PBEsol+D3 run on trigonal Mg₄BC (P3m1) finished: near-Fermi-level density of states (DOS, window half-width ≈ 0.4 eV) = 0.287 states/eV per atom
DFT-r2SCAN run on La3AsS3 (P21/m), +1.6% uniaxial strain along [001] finished: average volume per atom = 29.4 Å^3/atom
rSCAN run on β-O (R-3m) finished: maximum local spin moment = 0.587 μB
DFT-r2SCAN run on rhombohedral CoNi₂Pd₃ (R32) (remark: doubtful: it includes the strain energy of another functional's geometry) finished: ΔH_f = 0.11 eV atom⁻¹
AM05 run on tetragonal V₂Ag₅ (I4/mmm), on the lattice of Ti2Ag5 finished: near-Fermi-level density of states (DOS, window half-width ≈ 0.2 eV) = 0.910 states/eV per atom
HISS run on monoclinic Mn₂GeCl₆ (C2/m), on the lattice of Mn2GeBr6 finished: direction-averaged hole mass m_h (harmonic mean) = 2.380 m0, maximum local spin moment = 4.674 μB
DFT-r2SCAN run on brunogeierite (GeFe₂O₄), -2% biaxial strain in the (111) plane finished: net magnetization = 1.14 μB per atom
DFT-HSE06 run on RuAgCo2Al4 (I4/mmm) finished: bulk modulus B_0 = 181 GPa
DFT-r2SCAN run on rhombohedral KClF₆ (R3̄m), +1.6% biaxial strain in the (11-20) plane finished: energy difference ΔE with respect to the unstrained lattice = 0.108 meV per atom, average in-plane stress (tensile positive) = 0.648 GPa
MACE-MPA-0 (machine-learned potential) run on Gd3Cd7 (Cmmm) finished: ΔH_f = -0.26 eV atom⁻¹
DFT-PBEsol run on K3RhClF5 (Cm) finished: average volume per atom = 21.5 Å^3/atom
SG4 run on rhombohedral Sr₂CoGe (R3m), +2% uniaxial strain along [0001], other dimensions held finished: near-Fermi-level density of states (DOS, window half-width ≈ 0.2 eV) = 1.027 states/eV per atom, energy difference ΔE with respect to the unstrained lattice = 1.197 meV per atom, applied uniaxial stress (σ > 0 for tension) = 0.717 GPa
DFT-PBEsol run on RuCu3Al3 (R3m) finished: average volume per atom = 13.4 Å^3/atom
HSE12 run on tetragonal NaHg₂GaO₄ (I4̄2m) finished: calculated lowest direct band-gap energy E_dir = 1.638 eV
DFT-PBEsol run on LiAuAl2Se4 (I-42m) finished: lowest optical phonon frequency at Γ (imaginary shown as negative) = 22.59 cm-1
vdW-DF2 run on rhombohedral Cr₂Co₂C (R3̄m) finished: net magnetization = 0.56 μB per atom